Calculated properties

Compound & System & Method & Remark & Result \\
\hline
2×1-reconstructed clean Si(001) & neutral Al atom on Si's site, 2.36 nm² slab cell & r²SCAN+rVV10 & - & mean bond distance from Al in the top atomic layer to neighbouring host atoms 2.41 Å; d_mean of the Al–host bonds, Al in the 2nd atomic layer 2.47 Å; mean length of the Al atom's bonds to the host (in the third atomic layer (between the dimer rows)) 2.44 Å; mean length of the Al atom's bonds to the host (in the fourth atomic layer (between the dimer rows)) 2.44 Å; average Al–host bond length for Al in the sixth atomic layer 2.42 Å; mean length of the Al atom's bonds to the host (in the ninth atomic layer) 2.42 Å \\
clean GaN(0001)-2×2 with Ga adatoms, strained by +3.0% in its plane & neutral Al atom on Ga's site, 1.11 nm² cell & r²SCAN+rVV10 & - & mean length of the Al atom's bonds to the host (in an adatom's place) 2.45 Å; mean length of the Al atom's bonds to the host (in the top atomic layer (a site that bears an adatom)) 2.07 Å; mean length of the Al atom's bonds to the host (in the top atomic layer (a threefold site)) 1.87 Å; average Al–host bond length for Al in the third atomic layer 1.91 Å; mean length of the Al atom's bonds to the host (in the fifth atomic layer) 1.92 Å \\
clean Si(001)-2×1, with its top layer of Sb & neutral Al atom on Si's site, 2.36 nm² cell & r²SCAN+rVV10 & includes a rearrangement of the surface & mean length of the Al atom's bonds to the host (in the third atomic layer (under a dimer row)) 2.42 Å \\